- hydroxylated (101) face of α-cristobalite SiO2 with 4.9 OH nm⁻² present as single silanols, band of the Hf-H stretch of HfH bonded to four O (one mode per cell) at the reacting site after the step O-Hf(OMe)3* → O-HfH(OMe)2* + H2C=O (earlier: Hf(OMe)4 monomer binds at O-H and loses OMe as MeOH), 1.6 nm² supercell: rev-vdW-DF2 (remark: not checked against measurements; the product may have lower forms) out-of-plane IR intensity per cell 160 km/mol